DFT results

We ran r²SCAN molecular dynamics on the recoil ejection of Si from the surface of Si(100)-(2×1) where each dimer bears one NH2 on one atom and one H on the other, the NH2 all on the same side of the row (one trajectory following a 13.48 eV push of Si directly away from the surface along its normal, 4 Si-Si bonds holding it, 3.49 Å beneath the uppermost atom, 1.18 nm² cell at 0 K) and found that its restoring force on the silicon atom at t = 5.71 fs is 5.43 eV/Å, its restoring force on the silicon atom at t = 12.06 fs is 5.23 eV/Å, its restoring force on the silicon atom at t = 18.11 fs is 3.64 eV/Å, its restoring force on the silicon atom at t = 26.26 fs is 3.33 eV/Å, its restoring force on the silicon atom at t = 34.95 fs is 1.65 eV/Å and its restoring force on the silicon atom at t = 45.81 fs is 0.72 eV/Å.